Computed values

When a surface Zr atom (bonded to 6 O, and to Cl of the adsorbate; 1.1 Å below the adsorbate-free surface's top heavy atom; one of 2 alike) beside intact adsorbed SiHCl3 on bare ($\bar{1}$11) surface of monoclinic ZrO$_{2}$ (coverage 0.75 × 10¹⁴ cm⁻²) is calculated with HSE06 ΔSCF on r2SCAN+rVV10 geometries (remark: its lab check passed, but had no case like this; at best metastable, as a reacted form is lower; less sure for a transition metal in a compound), the Zr 3d5/2 chemical shift referenced to the substrate's own Zr 3d5/2 line is 0.12 eV.